Simulation summary

SbI₃ClF₇ (space group P1, no. 1) | PBE+D3(BJ) (remark: doubtful) | reciprocal of the direction-averaged inverse hole effective mass 4.456 m_e
ordered AlP₀.₂₅As₀.₇₅ (space group Cm, no. 8) | DFT (LDA) (remark: doubtful) | electron effective mass m* 0.36 m_e
ordered Cd₀.₅Zn₀.₅Te (space group P3m1, no. 156), (11-20) face, 6.6-Å-thick slab | DFT (LDA) | valence band maximum below the vacuum level 5.57 eV
SiGe (space group Pm), P substituting for Si (site 4 of 4), 1 in 16 | optB88-vdW (remark: doubtful: it includes the strain energy of another functional's geometry) | substitutional energy 0.45 eV
AgBiPI (space group R3m, no. 160) | DFT (r2SCAN) (remark: doubtful: it includes the strain energy of another functional's geometry) | ΔEf -0.08 eV per atom
TaAl (space group P4/mmm, no. 123), (110) face, 7.9-Å-thick slab | DFT (PBE) | calculated band gap 0.00 eV [expt.: bulk TaAl (phase not stated): band gap 0 eV (metallic, no gap)]
Pt2Mo-type VNi₂, (100) face, 6.2-Å-thick slab | MACE-MPA-0 (machine-learned potential) | surface energy γ 2.57 J/m²
ZrSeTe (space group P3m1, no. 156) | WC | near-Fermi-level density of states (DOS, window half-width ≈ 0.2 eV) 0.265 states/eV per atom | ⟨vF⟩ 4.274 10⁵ m/s
ordered Mg₀.₅Zn₀.₅O (space group R-3m, no. 166), (11-20) face, 7.6-Å-thick slab | PBE+D3(BJ) | electron affinity (EA) 3.82 eV
W₃GeSi₅ (space group Fmm2, no. 42), (100) face, 4.6-Å-thick slab | DFT (PBEsol) | average nearest-neighbor distance 2.540 Å | extent of the slab's atomic coordinates along the surface normal 3.101 Å | shortest interatomic distance d_min 2.513 Å
MnReS4 (space group P-1), sheet, 2 layers | vdW-DF-C09 (remark: doubtful) | valence band maximum below the vacuum level 5.80 eV
C1b NiMnSb, (110) face, 4.1-Å-thick slab | DFT (PBEsol) | average nearest-neighbor distance 2.402 Å | extent of the slab's atomic coordinates along the surface normal 2.284 Å | shortest interatomic distance d_min 2.348 Å